r²SCAN run on intermetallic ZrNi2Cu3 in P6/mmm, keeping the ZrNi2Zn3 lattice finished: ρλ perpendicular to the c-axis = 19.23 10⁻¹⁶ Ω m², (ρλ)_c = 9.054 10⁻¹⁶ Ω m²
r²SCAN run on YHfP2 in R-3m finished: ρλ perpendicular to the c-axis = 14.22 10⁻¹⁶ Ω m², (ρλ)_c = 14.77 10⁻¹⁶ Ω m²